DFT results

crystal	symmetry	case	functional	result
ordered Ba0.5Sr0.5ZrO3	P4/mmm	+3.6% equibiaxial strain in (001)	DFT (PBEsol)	volume per atom 15.2 Å³ per atom
Pd2Si (palladium silicide)	Fm-3m	-	PET-OMat-S (machine-learned potential)	lowest zone-centre optic mode frequency (negative when imaginary) 184.6 cm⁻¹